First-principles data

[r²SCAN+rVV10] rhombohedral Fe2S3 [R-3c], (0001) face, film 6.9 angstroms in thickness (remark: doubtful): workfunction = 5.1 eV
[PET-OMat-S (machine-learned potential)] trigonal Mg3Sb2 [P-3m1], neutral Cu(i) center, biaxially strained by -1.5% in the (0001) plane, supercell of 45 atoms, magnesium-rich: defect formation energy = 0.5 eV
[DFT-PBEsol] monoclinic Na2O6IBr [P2_1]: mean separation ⟨d⟩ between bromine and its 3 closest neighbors = 1.686 Å, mean separation ⟨d⟩ between iodine and its 3 closest neighbors = 1.827 Å
[DFT (LDA)] orthorhombic V3B4 [Immm], (100) face, film 5.9 angstroms in thickness: mean density of states in a window of roughly ±0.2 eV centred on E_F = 0.536 states/eV per atom
[HSE06@PBE] 1T-HfS2, sheet, 5-layer: EA = 4.9 eV
[DFT-PBE] rhombohedral SrPbF4 [R-3m]: atomic volume = 17 Å3/atom
[DFT (LDA)] monoclinic Bi3SbTe6 [Cm], neutral Te(i) center, cell size N_atoms = 30: calculated widest DOS gap near the Fermi level E_F = 0.245 eV, calculated energy gap between occupied and unoccupied states = 0.245 eV
[HSE06@PBE] thortveitite-type In2Ge2O7, (110) face, film 5.3 angstroms in thickness: EA = 5.6 eV
[rSCAN] CuPt-ordered InGaP2 [R3m], (11-20) surface, 6.0 Å film: VBM depth below vacuum = 5.6 eV
[DFT (LDA)] tetragonal Ba2ScTaO6 [P4/mmm]: unit cell dimension a = 4.048 Å, c lattice constant = 8.198 Å, crystal density = 7.373 g cm⁻³, mean distance to the closest neighbouring atom = 2.144 Å, mean separation ⟨d⟩ between tantalum and its 6 closest neighbors = 1.993 Å
[rev-vdW-DF2] PbSnO2 [P4/nmm], sheet, 1 layer (remark: doubtful): VBM depth below vacuum = 4.5 eV
[PET-MAD-S 1.6 (machine-learned potential)] Ga3AlAs4 [Cm]: atomic volume = 23 Å3/atom
[PET-OMat-S (machine-learned potential)] orthorhombic Sr2Ni2SiGe [Pmm2]: E_f = -0.4 eV atom⁻¹
[DFT (LDA)] InGa3As3Sb [Cm]: calculated E_g = 0.0 eV
[PET-OMat-S+D3(BJ) (machine-learned potential)] CaMg2Bi2 [P-3m1], (0001) surface, 15.2 Å film: γ_surf = 0.7 J m⁻²
[PET-OMAD-S (machine-learned potential)] trigonal InGaSb2 [P3m1]: atomic volume = 32 Å3/atom
[DFT-PBE] diamond cubic Si, neutral Va(Si) center, cell size N_atoms = 32: average displacement of first-nearest-neighbor atoms away from the defect site = -0.104 Å, greatest distance moved by any host atom = 0.104 Å
[vdW-DF-cx] L12 LaTl3 [Pm-3m], Cd(Tl) center, 1 out of 24 (remark: doubtful: it includes the strain energy of another functional's geometry): ΔE_sub = 0.2 eV
[DFT (LDA)] hexagonal CoNi [P-6m2], (11-20) face, film 8.6 angstroms in thickness (remark: doubtful: it includes the strain energy of another functional's geometry): γ_surf = 3.2 J m⁻²
[PBE+D3] In2SeS [R3m], sheet, 2 layers: calculated E_g = 1.2 eV
[DFT-PBE] monoclinic Hf4S5Se2Te [Cm]: calculated E_g = 0.2 eV
[DFT-PBEsol] hexagonal MoOs [P-6m2]: unit cell dimension a = 2.749 Å, c lattice constant = 4.440 Å, crystal density = 16.35 g cm⁻³, mean distance to the closest neighbouring atom = 2.729 Å, shortest interatomic distance d_min = 2.729 Å
[DFT (LDA)] rhombohedral NaCrSe2 [R-3m], (11-20) face, film 3.7 angstroms in thickness: max. atomic spin moment m_s = 2.800 μ_B
[DFT-PBE] GaP [R-3m], neutral Ga vacancy, 28-atom cell, Ga-rich (remark: doubtful: it includes the strain energy of another functional's geometry): defect formation energy = 2.6 eV